DFT results

1. NH2NH adsorbed on Ru(0001) precovered with 2.5 acac per nm², 1.59 nm² cell, acac: acetylacetonate: RPBE//rev-vdW-DF2 (remark: the same calculation in rev-vdW-DF2 missed its lab check on clean surfaces) formation energy (against NH3(g) and H2(g)) 1.04 eV
2. BHN(CH3)2 adsorbed on Mo(110): RPBE//rev-vdW-DF2 (remark: the same calculation in rev-vdW-DF2 missed its lab check) formation energy (against BH3(g), NH3(g), CH4(g) and H2(g)) -0.11 eV